First-principles data

optB86b-vdW on r²SCAN geometries predicts that dissolved Ti in Ta2N (P-31m) (rich limits set by the pure elements or spontaneous vacancies, ignoring other compounds) (remark: the same calculation in r2SCAN missed its lab check) has an equilibrium E_a for Ta-vacancy-assisted diffusion from the ground-state site, Ta-rich of 6.09 eV and a N-rich equilibrium activation enthalpy of diffusion via V_Ta, with its most stable site as the zero of energy of 4.54 eV.
PBEsol on r²SCAN geometries predicts that Si solute in Ta2C (P-3m1) (rich limits set by the pure elements or spontaneous vacancies, ignoring other compounds) (remark: the same calculation in r2SCAN missed its lab check) has an equilibrium E_a for Ta-vacancy-assisted diffusion from the ground-state site, Ta-rich of 9.09 eV and a C-rich equilibrium activation enthalpy of diffusion via V_Ta, with its most stable site as the zero of energy of 7.31 eV.
r2SCAN gives Al solute in TaN (P-6m2) (rich limits set by the pure elements or spontaneous vacancies, ignoring other compounds) (remark: this method missed its lab check; this route is in doubt) an equilibrium E_a for Ta-vacancy-assisted diffusion from the ground-state site, Ta-rich of 6.40 eV and a N-rich equilibrium activation enthalpy of diffusion via V_Ta, with its most stable site as the zero of energy of 3.74 eV.